DFT results

CaSeO$_{4}$ in I4$_{1}$/a (keeping the CaMoO$_{4}$ lattice) was studied in LDA, where its calculated E$_{gap}$ equals 3.54 eV.
Within BLYP, AgIr in P$\bar{6}$m2 is found to have a calculated E$_{gap}$ of 0.00 eV.